rhombohedral CdCs2O6S2 (R-3m, #166), at a pressure of 1.5 GPa by DFT (PBE) => atomic volume 18.1 Å³ per atom
cubic intermetallic Li2PdAl (F-43m, #216), in the unit cell of Li2AgAl by PET-MAD-S 1.6 (machine-learned potential) => softest optical mode frequency at q = 0 (negative if unstable) 154.8 cm⁻¹
chalcopyrite magnesium germanium arsenide by vdW-DF => elastic stiffness coefficient c33 60.74 GPa, elastic stiffness coefficient c44 34.28 GPa, ν (Hill average) 0.264, longitudinal sound speed in the polycrystalline material 4.530 km/s, aggregate shear-wave velocity VS 2.566 km/s, Debye temperature ΘD from the average sound velocity 282.2 K
cubic LiHgP (lithium mercury phosphide) (F-43m, #216), +3% equibiaxial strain in (111) by DFT-LDA => strain energy per atom 12.76 meV/atom, mean biaxial stress (tension positive) 3.641 GPa